r²SCAN+rVV10 gives Sb$_6$SeTe$_2$ [P-3m1, trigonal] (temperature: 300) a proportion of heat-carrying phonon scattering due to four-phonon interactions in an r2SCAN BTE calculation at room temperature of 21.7 % and a MFP below which phonons contribute 50% of κ$_{lat}$ at room temperature (r²SCAN, BTE) of 39.2 nm.
r2SCAN meta-GGA predicts that AuInSiTe$_4$ [C2, monoclinic] has an average volume per atom of 35 Å³ per atom.
HSEsol predicts that gamma-CuI [F-43m] has a formation energy of -0.4 eV atom⁻¹. Measurements on it find a formation enthalpy of -67.8 kJ/mol (298.15 K).
r2SCAN meta-GGA gives BeSiY [P6$_3$/mmc, hexagonal] (spin-orbit: if heavy) a ρ(300 K) for 8 nm × 8 nm wire (r2SCAN, SOC-corrected where applicable) of 29.0 μΩ-cm.
r2SCAN meta-GGA predicts that B$_2$LaRhRu$_2$ [Cccm, orthorhombic] has a formation energy of -0.6 eV atom⁻¹.
HSE06 hybrid DFT predicts that Mn$_3$NbO$_8$ [C2/m, monoclinic] has a calculated smallest direct gap of 1.73 eV, a density of 5.28 g/cm^3 and an energy above the lowest-energy combination of other phases of 39 meV atom⁻¹.
HSE06 hybrid DFT predicts that monazite-type calcium sulfate has a calculated energy band gap of 8.0 eV.
r²SCAN+rVV10 predicts that YZrN2 [P63/mmc] has a magnetic moment of 0.0 μB/atom.